* LaTiGe₃ in P6₃/mmc, #194: r²SCAN calculated density 6.58 g cm⁻³, formation energy with respect to competing phases -55 meV/atom, cohesive energy of the solid 4.83 eV per atom, electronic DOS g(E_F) 0.25 per eV per atom
* In₅P₃Te₃ in Cm, #8: r2SCAN+rVV10 magnetization M 0.00 μ_B/atom